According to HSE12, tetragonal LaRu₂Zn₂C (P4/mmm, tetragonal) has a lowest Γ-point phonon frequency excluding acoustic modes (imaginary reported as negative) of 110.8 cm^-1.
At the r²SCAN+D3(BJ) level, triclinic C₄F₄S₃ (P1̄, triclinic) shows a lowest Γ-point phonon frequency excluding acoustic modes (imaginary reported as negative) of 36.54 cm^-1.
According to SevenNet-l3i5 (machine-learned potential), Ca3NiN3 (Cmcm) has a lowest Γ-point phonon frequency excluding acoustic modes (imaginary reported as negative) of 102.5 cm^-1.
According to PET-MAD-S 1.6 (machine-learned potential), cubic Ag₃PSe₄ (P4̄3m, cubic) has a lowest Γ-point phonon frequency excluding acoustic modes (imaginary reported as negative) of 24.14 cm^-1.
According to HSE06, tetragonal Mg₄Sc₅Ni (P4/mmm, tetragonal) has a lowest Γ-point phonon frequency excluding acoustic modes (imaginary reported as negative) of 61.08 cm^-1.
According to HSE06, hexagonal Y₃Mn₂In₃ (P6̄2m, hexagonal) (remark: doubtful) has a lowest Γ-point phonon frequency excluding acoustic modes (imaginary reported as negative) of 69.33 cm^-1.
At the MACE-MPA-0 (machine-learned potential) level, SmMgPO (R-3m) shows a lowest Γ-point phonon frequency excluding acoustic modes (imaginary reported as negative) of 89.80 cm^-1.
According to r²SCAN+D3(BJ), C12H12N2Te2 (P-1) (at 2 GPa) has a lowest Γ-point phonon frequency excluding acoustic modes (imaginary reported as negative) of 52.15 cm^-1.
According to PET-OMat-S (machine-learned potential), monoclinic V₂Mo₂O₇ (C2/m, monoclinic) (remark: doubtful: it relaxed to a cell whose proportions differ from the given one's by over 8%) has a lowest Γ-point phonon frequency excluding acoustic modes (imaginary reported as negative) of -54.01 cm^-1.
At the PBEsol level, rhombohedral ordered Ca₂AsBr₀.₅I₀.₅ (R3̄m, rhombohedral) shows a lowest Γ-point phonon frequency excluding acoustic modes (imaginary reported as negative) of 44.00 cm^-1.
At the MACE-MPA-0 (machine-learned potential) level, GaAl4PAs4 (Imm2) shows a lowest Γ-point phonon frequency excluding acoustic modes (imaginary reported as negative) of 67.51 cm^-1.
According to PBEsol, tetragonal NbRhNi₂ (P4/mmm, tetragonal) has a lowest Γ-point phonon frequency excluding acoustic modes (imaginary reported as negative) of 150.0 cm^-1.